DFT results

| Compound | Functional | Remark | Hf–N bond distance in the adsorbate [angstrom] |
|---|---|---|---|
| Hf(HF)NF(ads) on HfN(100) with Hf/N termination | rev-vdW-DF2 | some starts fell apart, so it may be short-lived | 1.90 |